Calculated properties

HSE06-D3(BJ)//r2SCAN+rVV10 run on Si(100)-(2×1) with two H per dimer, one on each dimer atom, reaction Mo(NMe2)4 → Mo(NMe2)3* + NMe2* (opening one of the surface's Si-Si bonds; Mo(NMe2)4 = tetrakis(dimethylamido)molybdenum), 1.18 nm² cell (remark: r2SCAN+rVV10 missed its lab check on barriers; a higher saddle may lie on the way; a structure isn't fully relaxed; an unconfirmed saddle) finished: transition-state energy (relative to the separated reactants) = 0.26 eV
rev-vdW-DF2//r2SCAN+rVV10 run on pristine W(110), reaction [S]* + Mo(NMe2)4 → NMe2* + [S]Mo(NMe2)3* (Mo(NMe2)4 = tetrakis(dimethylamido)molybdenum) at a full inhibitor layer of butanethiol (bound by BuSH → C4H9* + S* + ½ H2; 2.7 per nm²), 1.48 nm² cell (remark: not checked against measurements; the top may be a constrained point on the way into the layer) finished: transition-state energy (relative to the separated reactants) = 0.02 eV